- MoSTe, two-dimensional crystal: HSE06@PBE (remark: doubtful) electron affinity 4.47 eV
- antimony telluride, two-dimensional crystal: DFT (PBEsol) electron affinity 4.14 eV
- WMoS4, two-dimensional crystal, ε_biax = -1% in plane: HSE06@PBE electron affinity 3.61 eV
- indium monoselenide, two-dimensional crystal, ε_biax = -0.5% in plane: r2SCAN+D4 electron affinity 4.15 eV
- Hf2TiSnS8, two-dimensional crystal: DFT (PBE) electron affinity 5.78 eV
- TiSnS4, sheet, on the lattice of TiSnSe4: HSE06 hybrid DFT electron affinity 6.12 eV
- VReSe2S2, two-dimensional crystal, uniaxial ΔL/L0 = +0.5% along the in-plane direction orthogonal to a shortest lattice vector: r2SCAN meta-GGA (remark: doubtful) electron affinity 4.43 eV
- GeSnSe4, sheet, +1.6% biaxial strain in its plane: DFT (PBE) electron affinity 5.63 eV
- arsenic triiodide, two-dimensional crystal, ε_biax = +1% in plane: PBE+D3(BJ) electron affinity 3.99 eV
- InGaS2, sheet, +1% biaxial strain in its plane: HSE06 hybrid DFT (remark: doubtful) electron affinity 4.13 eV
- BiSbSe3, two-dimensional crystal: DFT (PBE) electron affinity 5.08 eV
- magnesium alanate, two-dimensional crystal: LAK electron affinity 2.85 eV
- Sb2STe2, two-dimensional crystal, ε_biax = +0.75% in plane: HSE06 hybrid DFT (remark: doubtful) electron affinity 3.95 eV
- ZrSSe, two-dimensional crystal, same cell size and shape as PtSSe: rSCAN electron affinity 5.31 eV
- WMoSe3Te, two-dimensional crystal: DFT-LDA (remark: doubtful) electron affinity 4.31 eV
- gallium triiodide, two-dimensional crystal, same cell size and shape as InI3: r2SCAN meta-GGA electron affinity 4.80 eV
- BiSbTe3, two-dimensional crystal: DFT (PBEsol) electron affinity 4.56 eV
- SnPbSSe, two-dimensional crystal, ε_biax = +1.5% in plane: DFT-LDA (remark: doubtful) electron affinity 3.73 eV
- indium(I) chloride, two-dimensional crystal: RPBE electron affinity 2.13 eV
- indium monosulfide, two-dimensional crystal, ε_biax = +3% in plane: HSE06@PBE electron affinity 4.53 eV
- BN, sheet: DFT-LDA electron affinity 1.47 eV
- SnGeSb4Te8, two-dimensional crystal: DFT-LDA electron affinity 4.17 eV
- zirconium diselenide, two-dimensional crystal: RPBE electron affinity 5.02 eV
- W3Se5S, sheet: HSE03 (remark: doubtful) electron affinity 3.66 eV